Calculated properties

the gas-phase dissociative ionization e⁻ + NbOF3 → NbF3 + O⁺ + 2 e⁻
functional: B2GP-PLYP-D3(BJ)//ωB97X-D3(BJ)
remark: not checked against measurements; a ground state's spin is unsure
minimum energy thermochemically required for the reaction at 0 K: 21.57 eV

the gas-phase dissociative electron attachment e⁻ + Ti(NH2)3 → Ti(NH2)2 + NH2⁻
functional: B2GP-PLYP-D3(BJ)//ωB97X-D3(BJ)
remark: not checked against measurements
minimum energy thermochemically required for the reaction at 0 K: 3.44 eV

gas-phase dissociative ionization e⁻ + Ru(OMe)3 → Ru(OMe)2 + OCH3⁺ (rearranged) + 2 e⁻
functional: r2SCAN-D4//ωB97X-D3(BJ)
remark: not checked against measurements
minimum energy thermochemically required for the reaction at 0 K: 10.33 eV

the gas-phase dissociative electron attachment e⁻ + TaEtCl2 → TaEtCl + Cl⁻
functional: PBE0-D3(BJ)//ωB97X-D3(BJ)
remark: not checked against measurements; a ground state's spin is unsure
minimum energy thermochemically required for the reaction at 0 K: 1.32 eV

gas-phase dissociative ionization e⁻ + RhCp(PF3) → RhCp + PF3⁺ + 2 e⁻
functional: B2GP-PLYP-D3(BJ)//ωB97X-D3(BJ)
remark: not checked against measurements; a ground state's spin is unsure
minimum energy thermochemically required for the reaction at 0 K: 13.55 eV

gas-phase dissociative ionization e⁻ + MoCp(allyl)(CO) → MoCp(CO)⁺ + allyl + 2 e⁻
functional: B2GP-PLYP-D3(BJ)//ωB97X-D3(BJ)
remark: not checked against measurements; a ground state's spin is unsure
minimum energy thermochemically required for the reaction at 0 K: 10.11 eV

gas-phase ion-pair formation e⁻ + Ta(O)Me → TaMe⁺ + O⁻ + e⁻
functional: r2SCAN-D4//ωB97X-D3(BJ)
remark: not checked against measurements
minimum energy thermochemically required for the reaction at 0 K: 13.48 eV

the gas-phase dissociative electron attachment e⁻ + Mo(CO)2(NH3) → Mo(CO)2⁻ + NH3
functional: r2SCAN-D4//ωB97X-D3(BJ)
remark: not checked against measurements; a ground state's spin is unsure
minimum energy thermochemically required for the reaction at 0 K: -0.18 eV